DFT results

## α-cristobalite SiO2(101) surface with 4.9 single silanol groups per nm², Sn atom (in C4H13N2OSn; bonded to O and 2 N, and to O of the surface) of the adsorbed product of the step O-Sn(NMe2)3* + H2O → O-Sn(NMe2)2(OH)* + HNMe2 (earlier: Sn(NMe2)4 binds at O-H and loses NMe2 as HNMe2), θ = 0.61 nm⁻²
PBEsol ΔSCF on r2SCAN+rVV10 geometries results
remark: not checked against measurements; the product may have lower forms
core-level Sn 3d5/2 binding-energy shift (relative to Sn bonded to 4 N in gaseous Sn(NMe2)4): 1.27 eV

## pristine rutile SnO2(110), surface Sn atom (bonded to 5 O, and to Cl of the adsorbate; 1.5 Å below the adsorbate-free surface's top heavy atom; one of 2 alike) beside the adsorbed product of the step HfCl4 → HfCl3* + Cl*, θ = 0.78 nm⁻²
HSE06 ΔSCF on r2SCAN+rVV10 geometries results
remark: its lab check passed, but had no case like this; the product may have lower forms
core-level Sn 3d5/2 binding-energy shift (relative to the substrate's own line): 0.53 eV

## H/Si(100)-(2×1) (1 ML, one H per dimer atom), Sn atom (in Cl3Sn; bonded to 3 Cl, and to Si of the surface) of reacted SnCl4 (split into Cl3Sn (on Si) and Cl (on Si)), θ = 0.85 nm⁻²
HSE06 ΔSCF on r2SCAN+rVV10 geometries results
remark: not checked against measurements; other products may be lower
core-level Sn 3d5/2 binding-energy shift (relative to Sn bonded to 4 Cl in gaseous SnCl4): -3.38 eV